Calculated properties

Calculations on intermetallic Ca₃ZnCd₃ in No. 44 with BEEF-vdW yield a calculated band gap of 0.00 eV.